Calculated properties

clean Si(100)-p(2×2) with buckled dimers, band of the umbrella of CH3 bonded to N (4 modes per cell) at the reacting site after the step Hf(NEtMe)4 → Hf(NEtMe)3* + NEtMe*, 1.2 nm² cell / PBEsol (remark: not checked against measurements; the product may have lower forms) / infrared intensity (per cell, field normal to the surface): 2.3 km/mol
amorphous SiO2 with 4.1 OH/nm², band of the rock of CH3 bonded to N (mixed with the rock of CH3 bonded to C; the higher in wavenumber of 2 such; 2 modes per cell) at the reacting site after the step O-H* + O-Hf(NEtMe)3* → (O)2Hf(NEtMe)2* + HNEtMe (earlier: Hf(NEtMe)4 binds at O-H and loses NEtMe as HNEtMe), 1.5 nm² cell / r2SCAN+rVV10 (remark: not checked against measurements; one small patch, and a learned potential made the glass; the product may have lower forms) / infrared intensity (per cell, field normal to the surface): 29 km/mol